hybrid DFT (HSE06) run on defect chalcopyrite cadmium gallium telluride finished: computed energy gap = 1.9 eV
hybrid DFT (HSE06) run on BaGeAs2O8 (C2/m) finished: computed energy gap = 5.1 eV
hybrid DFT (HSE06) run on CaIrAg (No. 74) finished: computed energy gap = 0.0 eV
r2SCAN+rVV10 run on Sc2HfO5 (Cmcm) finished: computed energy gap = 5.3 eV
RS-DDH+SOC run on Ba3Lu2Se6 (I4/mmm) finished: computed energy gap = 2.3 eV
vdW-DF2 run on TaCu2Al3 (P4/mmm), on the lattice of TaCu2Zn3 finished: computed energy gap = 0.0 eV
hybrid DFT (HSE06) run on Rb2NaTlI4 (P2/m) finished: computed energy gap = 4.1 eV
hybrid DFT (HSE06) run on ScReNi4 (No. 216) finished: computed energy gap = 0.0 eV
HISS+SOC run on Ga5N4P (Imm2) finished: computed energy gap = 1.3 eV
hybrid DFT (HSE06) run on Pb2CaAsBr2Cl (No. 123), keeping the Pb2CaSbBr2Cl lattice finished: computed energy gap = 0.0 eV
ωB97X run on CuTlSe2 (P-4m2) finished: computed energy gap = 3.4 eV
DFT (r2SCAN) run on HfCu3 (No. 221) finished: computed energy gap = 0.0 eV